First-principles data

We ran HSE06 on L12 NbRu₃ (remark: not checked against measurements; this method has a lower state, which isn't used) and found that its areal ballistic conductance for transport normal to the (001) plane is 1.52 ×10¹⁵ S/m², its areal ballistic conductance for transport normal to the (110) plane is 1.50 ×10¹⁵ S/m², its areal ballistic conductance for transport normal to the (111) plane is 1.53 ×10¹⁵ S/m² and its direction-averaged specific Sharvin conductance is 1.53 ×10¹⁵ S/m².
When the gas-phase dissociative ionization e⁻ + HtBu-amd → (CH3)3CNHC(CH2)NC(CH3)3 + H⁺ + 2 e⁻ (parent molecule: N,N'-di-tert-butylacetamidine) is calculated with B2GP-PLYP-D3(BJ)//ωB97X-D3(BJ) (remark: this method's mean absolute error is over its lab check's limit), the thermochemical onset at 0 K is 17.62 eV.
We ran scalar-relativistic MP2 on the Cl–Ag pair (neutral atoms, isolated) (pair energy minus the sum of the isolated-atom energies, lowest state found) (remark: not checked against measurements) and found that its interaction energy ΔE_int at 1.3 Å is 27.20 eV, its interaction energy ΔE_int at 1.4 Å is 16.49 eV, its interaction energy ΔE_int at 1.5 Å is 9.323 eV, its interaction energy ΔE_int at 1.6 Å is 4.543 eV, its interaction energy ΔE_int at 1.8 Å is -0.640 eV and its interaction energy ΔE_int at 2 Å is -2.656 eV.
When the breaking of the Y-O bond in a cluster model of Y₂O₃, YCl₂(H₂O)-OY(OH)₂(H₂O), on reaction with OH⁻ in the aqueous phase (hydrolysis reaction, 3 additional explicit waters, etchant concentration 1 mol/L) is calculated with r2SCAN-D4/SMD//B3LYP-D4 (remark: this method missed its lab check; the change with temperature is unreliable; rough, as its top isn't a saddle; the metal has fewer neighbors than in many solids, so may react far more easily than its film; the metal may hold too few waters; ωB97M-V's barriers on metals are below measured ones; forms with a further bridge, which can be much lower, were left out), the decadic logarithm of the Eyring–Polanyi rate per bond in s⁻¹ at 80 °C with etchant at 1 mol dm⁻³ is 5.7.
When bis(tert-butylimido)bis(dimethylamido)molybdenum adsorbed on a full inhibitor layer of bis(dimethylamino)dimethylsilane (bound by SiMe2(NMe2)2 → SiC4H12N* + C2H6N*; 1.1 per nm²), less one molecule per cell, on clean (100)-oriented TiN surface (1.78 nm² supercell) is calculated with transition-state theory on rev-vdW-DF2//r2SCAN+rVV10 (remark: not checked against measurements; with estimated vibrations), the Arrhenius activation energy for molecular desorption (250 °C) is 2.90 eV, the log10 of the rate constant for non-dissociative desorption in s⁻¹ at 150 °C is -10.4, the log10 of the rate constant for non-dissociative desorption in s⁻¹ at 250 °C is -3.8 and the log10 of the rate constant for non-dissociative desorption in s⁻¹ at 350 °C is 0.7.
We ran r2SCAN on an In atom (bonded to 6 O; 3.45 Å from the defect) at interstitial H (charge -1; as H on metal; nearest metals Ga at 1.5 Å, Ga at 2.8 Å, Ga at 3.1 Å, Ga at 3.3 Å and In at 3.4 Å) in amorphous indium gallium oxide with an atomic In:Ga ratio of 1:5 (remark: not checked against measurements; a learned potential made the glass; usually not the lowest form at this charge; without the cell's charged background, about 0.2 eV higher per unit of positive charge; with the core hole its sign may differ) and found that its In 1s XPS binding energy shift (initial-state approximation) referenced to the mean of all In sites in the defect-free film is -0.15 eV and its change in the atom's initial-state In 1s binding energy on introducing the defect is -0.15 eV.
We ran r2SCAN+rVV10 on the etch step (*N)2(*NH)SiF + CHF3(g) → (*N)2SiF2···*NH(CHF2) (CHF3 adding across the Si-N back bond (to *NH)) on (0001) surface of β-Si₃N₄ terminated by F (6.0 nm⁻²) and NH (6.0 nm⁻²) (1.50 nm² surface cell) (remark: charges from the smooth valence density) and found that its overall Bader (AIM) charge on the atoms of gas-phase origin at the TS geometry is -0.34 e and its overall Bader (AIM) charge on the atoms of gas-phase origin with the products adsorbed on the surface is -0.54 e.
We ran transition-state theory with Eckart tunneling on PBE0-D3(BJ)//ωB97X-D3(BJ) on the gas-phase conversion of Rh(acac)(cod) to RhH(SiHCl₂)(acac)(cod) via oxidative addition of SiH₂Cl₂ (acac: acetylacetonate, cod: 1,5-cyclooctadiene) (remark: the same calculation in ωB97M-V missed its lab check on rates; may be far slower at low pressure) and found that its log10 k at 100 °C (high-pressure limit, k in cm³ molecule⁻¹ s⁻¹) is -16.5, its log10 k at 200 °C (high-pressure limit, k in cm³ molecule⁻¹ s⁻¹) is -16.4, its log10 k at 300 °C (high-pressure limit, k in cm³ molecule⁻¹ s⁻¹) is -16.3 and its log10 k at 400 °C (high-pressure limit, k in cm³ molecule⁻¹ s⁻¹) is -16.2.